Calculated properties

Within r2SCAN with a full core hole, an O atom (of a hydroxyl; neighbours In at 2.18 Å (which has 5 O), In at 2.25 Å (5 O), In at 2.29 Å (6 O); H at 1.007 Å; 1.01 Å from the defect) at interstitial H (charge +1; as a hydroxyl; nearest metals In at 2.5 Å, In at 2.7 Å, In at 2.7 Å, Ga at 2.8 Å and Ga at 2.9 Å) in amorphous In-Ga oxide (In:Ga = 3:1) (1 eV broadening, energy scale calibrated to ZnO's measured peak) (remark: such values missed their lab check; a learned potential made the glass; includes a lasting rearrangement of the glass) is found to have a rising-edge energy at 0.25 Mb in the O K-edge absorption spectrum of 533.33 eV, an E_centroid (O K-edge XAS, 528–548 eV) of 539.37 eV, a photon energy of the 1st of 3 absorption maxima at the oxygen K edge of 534.5 eV, an energy of the 2nd of 3 maxima in the oxygen K-edge X-ray absorption spectrum of 537.8 eV and an O K-edge absorption peak energy (3rd of 3 peaks) of 540.1 eV.
Within r2SCAN with half a core hole, an O atom (neighbours In at 2.12 Å (which has 4 O), Ga at 2.12 Å (6 O), In at 2.13 Å (6 O), In at 2.42 Å (6 O); 2.21 Å from the defect) at an O vacancy (charge +2; the missing O was bonded to 3 In and 1 Ga; nearest metals In at 2.1 Å, Ga at 2.3 Å, In at 2.5 Å, In at 3.0 Å and Ga at 3.3 Å) in amorphous-phase InGaZnO4 (broadening = 1 eV, energy calibrated to expt. ZnO peak) (remark: such values missed their lab check; a learned potential made the glass; includes a lasting rearrangement of the glass) is found to have a rising-edge energy at 0.25 Mb in the O K-edge absorption spectrum of 531.16 eV, an E_centroid (O K-edge XAS, 528–548 eV) of 538.43 eV, a photon energy of the 1st of 3 absorption maxima at the oxygen K edge of 534.9 eV, an energy of the 2nd of 3 maxima in the oxygen K-edge X-ray absorption spectrum of 537.5 eV and an O K-edge absorption peak energy (3rd of 3 peaks) of 546.7 eV.